Computed values

Crystal	Space group	System	Theory	Vacuum work function [eV]
orthorhombic Lu₂Ca₃Ge₅	Pnma	(210) slab	r2SCAN	3.49
monoclinic Sn₄Nb₆Hf₄MgC₈	P2/m	(001) slab	r2SCAN	4.15
YCuSb	P63/mmc	(10-14) surface	r2SCAN	3.66
monoclinic Sc₃TeS	P2₁/m	(102̄) slab	r2SCAN	3.07
tetragonal TiSiAs	P4/nmm	(001) slab	r2SCAN	4.91
TiNi2Si2	I4/mmm	(112) surface	r2SCAN	4.79
orthorhombic CuZr	Cmcm	(130) slab	r2SCAN	3.91
orthorhombic Al₃Co₄Y₄Lu	Pmc2₁	(010) slab	r2SCAN	2.78
tetragonal CoSi₄	I4/mmm	(112) slab, treated as non-magnetic	r2SCAN	4.76
hexagonal PtYAs	P6₃/mmc	(112̄8) slab	r2SCAN	3.94
cubic InMo₃	Pm3̄n	(111) slab	r2SCAN	4.22
CaB3N	P4/mbm	(001) surface	r2SCAN	3.40